Computed values

## hexagonal Hf4AuC2As (space group P-6m2, hexagonal)
PET-OMat-S (machine-learned potential) results
GH: 78.01 GPa
Young's modulus E in the Hill approximation: 201.8 GPa
elastic stiffness constant C11: 255.0 GPa
elastic stiffness constant C12: 98.17 GPa
elastic stiffness constant C13: 121.8 GPa
elastic stiffness constant C33: 279.0 GPa

## tetragonal GaAl2N2As (space group I-4m2, tetragonal)
PET-OMat-S (machine-learned potential) results
GH: 53.76 GPa
Young's modulus E in the Hill approximation: 140.2 GPa
elastic stiffness constant C11: 162.1 GPa
elastic stiffness constant C12: 101.1 GPa
elastic stiffness constant C13: 91.46 GPa
elastic stiffness constant C33: 179.0 GPa

## triclinic CdZnI3Br (space group P1, triclinic)
MACE-MPA-0+D3(BJ) (machine-learned potential) results
GH: 3.45 GPa
Young's modulus E in the Hill approximation: 9.00 GPa
Voigt-Reuss-Hill Poisson ratio ν_VRH: 0.304

## tetragonal BaLaNiO4 (space group I4mm, tetragonal)
MACE-MPA-0 (machine-learned potential) results
GH: 48.60 GPa
Young's modulus E in the Hill approximation: 125.3 GPa
elastic stiffness constant C11: 199.4 GPa
elastic stiffness constant C12: 62.79 GPa
elastic stiffness constant C13: 78.90 GPa
elastic stiffness constant C33: 100.4 GPa

## Mo3V (space group Cmcm)
MACE-MPA-0 (machine-learned potential) results
GH: 98.79 GPa
Young's modulus E in the Hill approximation: 266.6 GPa
Voigt-Reuss-Hill Poisson ratio ν_VRH: 0.349
longitudinal wave velocity of the polycrystalline aggregate: 6.789 km/s
transverse elastic wave velocity in the polycrystal: 3.268 km/s
θD from elastic constants: 441.5 K

## tetragonal AuSbAs2 (space group I-42d, tetragonal)
MACE-MPA-0 (machine-learned potential) results
GH: 8.89 GPa
Young's modulus E in the Hill approximation: 25.31 GPa
elastic stiffness constant C11: 61.71 GPa
elastic stiffness constant C12: 51.82 GPa
elastic stiffness constant C13: 51.42 GPa
elastic stiffness constant C33: 66.37 GPa

## monoclinic Ir2Cu5 (space group C2/m, monoclinic)
PET-OMAD-S (machine-learned potential) results
GH: 62.47 GPa
Young's modulus E in the Hill approximation: 170.1 GPa
Voigt-Reuss-Hill Poisson ratio ν_VRH: 0.361
longitudinal wave velocity of the polycrystalline aggregate: 4.599 km/s
transverse elastic wave velocity in the polycrystal: 2.143 km/s
θD from elastic constants: 311.7 K

## rhombohedral NaAlSn2O6 (space group R3, rhombohedral)
MACE-MPA-0 (machine-learned potential) results
GH: 80.82 GPa
Young's modulus E in the Hill approximation: 204.6 GPa
elastic stiffness constant C11: 262.4 GPa
elastic stiffness constant C12: 105.6 GPa
elastic stiffness constant C13: 81.93 GPa
elastic stiffness constant C33: 247.3 GPa

## tetragonal CuIn3P2S2 (space group P-4m2, tetragonal)
PBEsol results
GH: 27.91 GPa
Young's modulus E in the Hill approximation: 73.89 GPa
elastic stiffness constant C11: 119.2 GPa
elastic stiffness constant C12: 35.55 GPa
elastic stiffness constant C13: 57.73 GPa
elastic stiffness constant C33: 89.24 GPa

## tetragonal CdHgZn2Te4 (space group I-4, tetragonal)
Stillinger-Weber (force field) results
GH: 18.59 GPa
Young's modulus E in the Hill approximation: 49.34 GPa
elastic stiffness constant C11: 66.53 GPa
elastic stiffness constant C12: 35.89 GPa
elastic stiffness constant C13: 38.71 GPa
elastic stiffness constant C33: 68.49 GPa

## triclinic KCdSbBr5Cl (space group P1, triclinic)
PET-OMAD-S (machine-learned potential) results
GH: 4.74 GPa
Young's modulus E in the Hill approximation: 12.58 GPa
ω_max(Γ) of the simulation cell: 206.6 cm-1
enthalpy of mixing ΔH_mix from the P312 end members KCdSbCl6 and KCdSbBr6: -0.437 meV per atom
Voigt-Reuss-Hill Poisson ratio ν_VRH: 0.328
longitudinal wave velocity of the polycrystalline aggregate: 2.199 km/s

## TiSi2C3 (space group P3m1)
PET-OMAD-S (machine-learned potential) results
GH: 86.69 GPa
Young's modulus E in the Hill approximation: 225.8 GPa
elastic stiffness constant C11: 369.5 GPa
elastic stiffness constant C12: 106.6 GPa
elastic stiffness constant C13: 92.50 GPa
elastic stiffness constant C33: 392.1 GPa

## BaTiN2 (space group P4/nmm)
r²SCAN results
GH: 49.51 GPa
Young's modulus E in the Hill approximation: 129.4 GPa
elastic stiffness constant C11: 193.3 GPa
elastic stiffness constant C12: 139.5 GPa
elastic stiffness constant C13: 63.83 GPa

## monoclinic Cd3Zn2Se4Te (space group Cm, monoclinic)
Stillinger-Weber (force field) results
GH: 29.33 GPa
Young's modulus E in the Hill approximation: 75.23 GPa
ω_max(Γ) of the simulation cell: 306.1 cm-1
Voigt-Reuss-Hill Poisson ratio ν_VRH: 0.282
longitudinal wave velocity of the polycrystalline aggregate: 4.137 km/s
transverse elastic wave velocity in the polycrystal: 2.278 km/s

## tetragonal Na2RaSnSe4 (space group I-42m, tetragonal)
PET-MAD-S 1.6 (machine-learned potential) results
GH: 9.93 GPa
Young's modulus E in the Hill approximation: 26.43 GPa
elastic stiffness constant C11: 51.26 GPa
elastic stiffness constant C12: 15.37 GPa
elastic stiffness constant C13: 17.57 GPa
elastic stiffness constant C33: 34.87 GPa

## tetragonal HfZrN2O (space group I4mm, tetragonal)
MACE-MPA-0 (machine-learned potential) results
GH: 30.47 GPa
Young's modulus E in the Hill approximation: 84.69 GPa
elastic stiffness constant C11: 147.7 GPa
elastic stiffness constant C12: 125.5 GPa
elastic stiffness constant C13: 101.2 GPa
elastic stiffness constant C33: 202.5 GPa

## rhombohedral Sn2CGe (space group R3m, rhombohedral)
PET-OMAD-S (machine-learned potential) results
GH: 27.74 GPa
Young's modulus E in the Hill approximation: 73.99 GPa
elastic stiffness constant C11: 108.5 GPa
elastic stiffness constant C12: 48.95 GPa
elastic stiffness constant C13: 52.43 GPa
elastic stiffness constant C33: 150.8 GPa

## BaMg2SbBi (space group P3m1)
PET-OMAD-S (machine-learned potential) results
GH: 21.89 GPa
Young's modulus E in the Hill approximation: 54.52 GPa
elastic stiffness constant C11: 66.48 GPa
elastic stiffness constant C12: 22.00 GPa
elastic stiffness constant C13: 21.71 GPa
elastic stiffness constant C33: 58.05 GPa

## LiTiPdGa (space group F-43m)
PET-OMAD-S+D3(BJ) (machine-learned potential) results
GH: 58.25 GPa
Young's modulus E in the Hill approximation: 152.8 GPa
elastic stiffness constant C11: 166.6 GPa
elastic stiffness constant C12: 119.6 GPa
elastic stiffness constant C44: 105.2 GPa
Voigt-Reuss-Hill Poisson ratio ν_VRH: 0.312

## rhombohedral Li2ReCl6 (space group R-3, rhombohedral)
rVV10 results
GH: 11.15 GPa
Young's modulus E in the Hill approximation: 28.31 GPa
elastic stiffness constant C11: 50.38 GPa
elastic stiffness constant C12: 14.93 GPa
elastic stiffness constant C13: 8.57 GPa
elastic stiffness constant C33: 28.34 GPa

## monoclinic Ca4TeSF4 (space group C2/m, monoclinic)
SevenNet-0 (machine-learned potential) results
GH: 25.65 GPa
Young's modulus E in the Hill approximation: 65.33 GPa
Voigt-Reuss-Hill Poisson ratio ν_VRH: 0.273
longitudinal wave velocity of the polycrystalline aggregate: 4.968 km/s
transverse elastic wave velocity in the polycrystal: 2.775 km/s
θD from elastic constants: 340.3 K

## cubic Be4Se3O (space group P-43m, cubic)
PET-OMat-S (machine-learned potential) results
GH: 67.30 GPa
Young's modulus E in the Hill approximation: 163.3 GPa
ω_max(Γ) of the simulation cell: 636.1 cm-1
enthalpy of mixing ΔH_mix from the F-43m end members BeSe and BeO: 261.6 meV per atom
Voigt-Reuss-Hill Poisson ratio ν_VRH: 0.213
longitudinal wave velocity of the polycrystalline aggregate: 6.638 km/s

## rhombohedral Mg2Cd3S3Te2 (space group R3m, rhombohedral)
PET-OMat-S+D3(BJ) (machine-learned potential) results
GH: 13.66 GPa
Young's modulus E in the Hill approximation: 37.42 GPa
elastic stiffness constant C11: 71.33 GPa
elastic stiffness constant C12: 38.05 GPa
elastic stiffness constant C13: 33.40 GPa
elastic stiffness constant C33: 80.28 GPa

## monoclinic CaAu2P (space group Cm, monoclinic)
PET-OMat-S (machine-learned potential) results
GH: 16.88 GPa
Young's modulus E in the Hill approximation: 47.01 GPa
Voigt-Reuss-Hill Poisson ratio ν_VRH: 0.393
longitudinal wave velocity of the polycrystalline aggregate: 3.318 km/s
transverse elastic wave velocity in the polycrystal: 1.394 km/s
θD from elastic constants: 166.9 K